dissociative electron capture by gaseous RuOCl to give RuCl⁻ and atomic oxygen by PBE0-D3(BJ)//ωB97X-D3(BJ) (remark: not checked against measurements; a ground state's spin is unsure) => thermochemical threshold energy at 0 K 3.26 eV